Crystal	Symmetry	System	Method	Remark	Result
Ti	P6₃/mmc, no. 194	free-standing (0001) slab, 0.7 nm thick,, 3-layer slab at 300 K, current in the [112̄0] direction, from site projections within atomic spheres	r2SCAN	magnetic here, unlike the bulk, perhaps spuriously; functionals differ widely on its moments	relative contribution of atomic layer 1 from the top to the ballistic conductance 37.3 %; relative contribution of atomic layer 2 from the top to the ballistic conductance 25.3 %
RuAl	Pm3̄m, no. 221	free-standing (111) slab, 1.12 nm thick,, 13 atomic planes, Al termination on each side, ordered Cl adsorption on the top surface at 6.5 atoms nm⁻², [101̄] transport at 300 K, from projections onto atom-centered spheres	r2SCAN	-	G_layer/G_total (ballistic, layer 11 from the top, Al) 0.6 %
PtSi	Pnma	free-standing 0.98 nm diameter [100] nanowire, 28 atoms per repeat, as Pt14Si14, 300 K, current along the wire, by projection on atomic spheres	r2SCAN	partly reconstructed from the ideal cut	G_undercoordinated/G_total (ballistic) 80.0 %
ScAl	Pm3̄m, no. 221	free-standing (111) slab, 0.49 nm thick,, 5-atomic-layer slab, Al termination on both surfaces, 300 K, current ∥ [101̄], atomic-sphere projection	r2SCAN	partly reconstructed from the ideal cut; magnetic here, unlike the bulk, perhaps spuriously; functionals differ widely on its moments	G_layer/G_total (ballistic, layer 1 from the top, Al) 6.7 %; G_layer/G_total (ballistic, layer 2 from the top, Sc) 41.6 %; G_layer/G_total (ballistic, layer 3 from the top, Al) 3.4 %
TiAl	P4/mmm, no. 123	free-standing [001] NW (diameter 1.27 nm), four-atom-cell indices, 32 atoms/period as Al₁₆Ti₁₆, 300 K, current along the axis, decomposed by projection onto atom-centred spheres	r2SCAN	magnetic here, unlike the bulk, perhaps spuriously	G_undercoordinated/G_total (ballistic) 60.0 %
TiSi2	Fddd	free-standing 1.28 nm diameter [001] nanowire, with a the shortest axis and c the longest, 78 atoms per repeat, as Ti26Si52, 300 K, current along the wire, by projection on atomic spheres	r2SCAN	partly reconstructed from the ideal cut; magnetic here, unlike the bulk, perhaps spuriously; functionals differ widely on its moments	G_undercoordinated/G_total (ballistic) 75.0 %
Ir	Fm3̄m, no. 225	free-standing (110) slab, 3.95 nm thick,, 29-layer slab at 300 K, current in the [11̄0] direction, from site projections within atomic spheres	r2SCAN	a lower magnetic state may have been missed	relative contribution of atomic layer 1 from the top to the ballistic conductance 5.0 %; relative contribution of atomic layer 2 from the top to the ballistic conductance 4.0 %; relative contribution of atomic layer 3 from the top to the ballistic conductance 2.9 %; relative contribution of atomic layer 4 from the top to the ballistic conductance 3.2 %; relative contribution of atomic layer 5 from the top to the ballistic conductance 3.1 %; relative contribution of atomic layer 6 from the top to the ballistic conductance 3.0 %
Al₃Ir	P6₃/mmc, no. 194	free-standing (0001) slab, 1.93 nm thick,, 15-atomic-layer slab, both surfaces Al-terminated and cut 1.32 Å above the next Al/Ir layer, T = 300 K, transport along [112̄0], projected onto atomic spheres	r2SCAN	magnetic here, unlike the bulk, perhaps spuriously	G_layer/G_total (ballistic, layer 1 from the top, Al) 5.1 %; fraction of the ballistic conductance carried by layer 2 from the top (Al/Ir) 22.2 %; G_layer/G_total (ballistic, layer 3 from the top, Al) 1.9 %; G_layer/G_total (ballistic, layer 4 from the top, Al) 1.1 %; fraction of the ballistic conductance carried by layer 5 from the top (Al/Ir) 12.0 %; G_layer/G_total (ballistic, layer 6 from the top, Al) 0.9 %